Calculated properties

According to a mean-field microkinetic model on optB88-vdW//rev-vdW-DF2 (worse than guessing on published processes), thermal atomic layer deposition of ruthenium on Ru(0001) with RuCp(CO)2Me as the precursor and H₂ as the co-reactant (doses: 10 Pa for 2 s then 100 Pa for 10 s, with 5 s purges) (remark: this model missed its lab check; the model has no sink for the precursor's carbon, so any that stays limits growth; self-limited growth, with solid C favoured) has a net Ru growth per cycle (400 °C) of 0.37 atoms/nm².